Simulation summary

[DFT-PBE] yttrium scandium nitride (YSc₂N₃) [C2/m, no. 12], neutral Sc monovacancy (site 1 of 2), 24-atom supercell (remark: doubtful: the moment doesn't fit the electron count, so bands are partly filled on this k-mesh): net spin moment of the cell = 1.595 μB, largest spin moment on one atom = 0.280 μB
[DFT (LDA)] ordered MoSe₁.₅Te₀.₅ [P3m1, no. 156], neutral Mo monovacancy (next to 3 Se and 3 Te), 24-atom supercell: net spin moment of the cell = 0.001 μB, largest spin moment on one atom = 0.000 μB
[DFT-PBEsol] SiO₂ [P6₃22, no. 182], Al substituting for Si, 1 in every 12 substituted: net spin moment of the cell = 1 μB, largest spin moment on one atom = 0.127 μB
[DFT-PBE] β-Si₃N₄, Ga substituting for Si, 1 in every 12 substituted (remark: doubtful: the moment doesn't fit the electron count, so bands are partly filled on this k-mesh): net spin moment of the cell = 0.730 μB, largest spin moment on one atom = 0.140 μB